Computed values

We ran DFT-PBEsol on BeAu₂GeSe₄ (space group Ama2) (in the unit cell of BeAg₂GeSe₄) and found that its mean density of states in a window of roughly ±0.4 eV centred on E_F is 0.392 states/eV per atom.